Calculated properties

* orthorhombic Pd<sub>3</sub>PtTi<sub>2</sub> [Cmmm]: r²SCAN mean Bader atomic volume of titanium 10.0 Å^3, mean Bader atomic volume of palladium 17.2 Å^3, mean Bader atomic volume of platinum 18.8 Å^3
* tetragonal CaHf<sub>2</sub>Pd<sub>3</sub> [P4/mmm]: r²SCAN plasma frequency 4.74 eV, √⟨v_F²⟩ 5.21 ×10⁵ m/s, product of resistivity and mean free path 12.1 ×10⁻¹⁶ Ω m², ω<sub>p</sub>,min 3.14 eV, largest principal value of ω<sub>p</sub> 5.37 eV, electrical resistivity times electron mean free path (ρ·λ) for transport along the best axis 9.73 ×10⁻¹⁶ Ω m²